r2SCAN+rVV10 run on non-crystalline Si-H-N-B (27 at.% H, 13 at.% N and 10 at.% B, balance Si, mass density 1.971 g cm⁻³) (remark: a learned potential made the glass) finished: pressure = -0.7 GPa
r2SCAN+rVV10 run on non-crystalline Zr0.41Hf0.37La0.22O1.89 (remark: a learned potential made the glass; this method failed its lab check; its conductivities tend to be low) finished: AF thermal conductivity at 600 K = 0.948 W m-1 K-1
r2SCAN+rVV10 run on non-crystalline Si0.89Sr0.11O1.89 (remark: a learned potential made the glass) finished: mass per unit volume = 2.490 g cm⁻³, E-modulus = 64.946 GPa, mean coordination of the cations = 4.225, average nearest-neighbor bond length = 1.771 Å, formation energy = -3.012 eV per atom
r2SCAN+rVV10 run on amorphous Zr67Ti25Ta8 oxide (remark: a learned potential made the glass; this method failed its lab check; its conductivities tend to be low) finished: AF thermal conductivity at 100 K = 0.474 W m-1 K-1, AF thermal conductivity at 150 K = 0.692 W m-1 K-1, AF thermal conductivity at 200 K = 0.851 W m-1 K-1, AF thermal conductivity at 250 K = 0.964 W m-1 K-1, AF thermal conductivity at 400 K = 1.14 W m-1 K-1, AF thermal conductivity at 500 K = 1.20 W m-1 K-1
DFT (r2SCAN) run on a-Ni0.62Zr0.25Si0.13 (remark: a learned potential made the glass) finished: phonon heat capacity Cv(500 K) in the harmonic approximation = 0.385 J g⁻¹ K⁻¹, phonon heat capacity Cv(600 K) in the harmonic approximation = 0.389 J g⁻¹ K⁻¹
r2SCAN with HSE06's shift run on non-crystalline In0.62Zn0.29Ge0.09O1.4 (remark: a learned potential made the glass) finished: refractive index at a wavelength of 633 nm = 2.101
DFT (r2SCAN) run on a-Mn0.56Co0.31Hf0.13 (remark: a learned potential made the glass; some cells are partly ordered; this method failed its lab check) finished: κ_lat at room temperature = 0.65 W m-1 K-1
r2SCAN+rVV10 run on non-crystalline Si0.74Y0.26O1.87 (remark: a learned potential made the glass) finished: high-frequency dielectric constant = 2.58, ε(0) = 6.84
r2SCAN+rVV10 run on non-crystalline Si0.54Mg0.26Ti0.2O1.74 (remark: a learned potential made the glass) finished: volumetric mass density = 2.83 g cm⁻³
r2SCAN+rVV10 run on non-crystalline Sn0.65Si0.25In0.1O1.95 (remark: a learned potential made the glass) finished: phonon heat capacity Cv(500 K) in the harmonic approximation = 0.502 J g⁻¹ K⁻¹, phonon heat capacity Cv(600 K) in the harmonic approximation = 0.523 J g⁻¹ K⁻¹
DFT (r2SCAN) run on amorphous In64Zn31W5 oxide (remark: a learned potential made the glass) finished: εs = 15.772
r2SCAN+rVV10 run on non-crystalline lanthanum aluminum oxynitride (Al/(La+Al) = 0.48, N/(N+O) = 0.29) (remark: a learned potential made the glass) finished: minimum thermal conductivity at room temperature (Cahill-Pohl model) = 0.88 W m-1 K-1, κ_min (Cahill-Pohl, high-T limit) = 0.99 W m-1 K-1, longitudinal acoustic (LA) sound velocity vLA = 5.28 km/s, transverse speed of sound = 2.71 km/s
r2SCAN+rVV10 run on amorphous Ge36Sb34Te30 (remark: a learned potential made the glass) finished: phonon heat capacity Cv(500 K) in the harmonic approximation = 0.233 J g⁻¹ K⁻¹, phonon heat capacity Cv(600 K) in the harmonic approximation = 0.234 J g⁻¹ K⁻¹
r2SCAN+rVV10 run on non-crystalline silicon magnesium oxynitride (Mg/(Si+Mg) = 0.2, N/(N+O) = 0.16) (remark: a learned potential made the glass) finished: phonon heat capacity Cv(500 K) in the harmonic approximation = 0.987 J g⁻¹ K⁻¹, phonon heat capacity Cv(600 K) in the harmonic approximation = 1.05 J g⁻¹ K⁻¹
r2SCAN+rVV10 run on non-crystalline Ge0.31Sb0.31Se0.38 (remark: a learned potential made the glass; its conductivities tend to be high) finished: minimum thermal conductivity at room temperature (Cahill-Pohl model) = 0.32 W m-1 K-1, κ_min (Cahill-Pohl, high-T limit) = 0.33 W m-1 K-1, longitudinal acoustic (LA) sound velocity vLA = 2.63 km/s, transverse speed of sound = 1.47 km/s
DFT (r2SCAN) run on non-crystalline silicon barium oxynitride (Ba/(Si+Ba) = 0.05, N/(N+O) = 0.19) (remark: a learned potential made the glass) finished: εs = 5.155
r2SCAN+rVV10 run on amorphous Si68Ge17Al15 oxide (remark: a learned potential made the glass) finished: mass per unit volume = 2.528 g cm⁻³, E-modulus = 65.167 GPa, mean coordination of the cations = 4.010, average nearest-neighbor bond length = 1.660 Å, formation energy = -2.744 eV per atom
DFT (r2SCAN) run on amorphous TiO2, Cd on Ti's site, mean over sites, Fermi level at the valence band's top, against hcp Cd and ω-Ti (remark: the same calculation in HSE06 failed its lab check; a learned potential made the glass) finished: defect formation energy (q = 0) = 7.91 eV, defect formation energy (q = -1) = 9.51 eV, defect formation energy (q = -2) = 10.11 eV
DFT (r2SCAN) run on amorphous W64Ta24Cu12 (remark: a learned potential made the glass) finished: phonon heat capacity Cv(100 K) in the harmonic approximation = 0.106 J g⁻¹ K⁻¹, phonon heat capacity Cv(150 K) in the harmonic approximation = 0.126 J g⁻¹ K⁻¹, phonon heat capacity Cv(200 K) in the harmonic approximation = 0.135 J g⁻¹ K⁻¹, phonon heat capacity Cv(250 K) in the harmonic approximation = 0.139 J g⁻¹ K⁻¹, phonon heat capacity Cv(300 K) in the harmonic approximation = 0.142 J g⁻¹ K⁻¹, phonon heat capacity Cv(400 K) in the harmonic approximation = 0.144 J g⁻¹ K⁻¹
r2SCAN with HSE06's shift run on amorphous N55Si45 at 2.443 g/cm³ (remark: a learned potential made the glass; this method failed a lab check: refractive index) finished: refractive index at a wavelength of 633 nm = 1.989
hybrid DFT (HSE06) run on non-crystalline La–Hf–O (18.2 at.% La, 18.2 at.% Hf and 63.6 at.% O), Pb_Hf center, mean across sites (remark: this method missed its lab check; a learned potential made the glass) finished: vertical charge transition level above the VBM, charge 0 to -1 = 4.41 eV, vertical charge transition level below the CBM, charge 0 to -1 = 0.92 eV, vertical charge transition level above the VBM, charge -1 to 0 = 1.28 eV, vertical charge transition level below the CBM, charge -1 to 0 = 4.05 eV, vertical charge transition level above the VBM, charge -1 to -2 = 3.45 eV, vertical charge transition level below the CBM, charge -1 to -2 = 1.88 eV
r2SCAN with HSE06's shift run on amorphous Ti73Ta14Zn13 oxide (remark: a learned potential made the glass) finished: calculated Tauc gap = 4.097 eV, refractive index at a wavelength of 633 nm = 2.330
r2SCAN+rVV10 run on non-crystalline Ti0.55Ge0.45O2 (remark: a learned potential made the glass) finished: mass per unit volume = 3.949 g cm⁻³, E-modulus = 87.652 GPa, mean coordination of the cations = 4.860, average nearest-neighbor bond length = 1.855 Å, formation energy = -2.566 eV per atom
DFT (r2SCAN) run on non-crystalline Hf0.59Al0.29Zr0.12O1.86 (remark: a learned potential made the glass) finished: εs = 16.213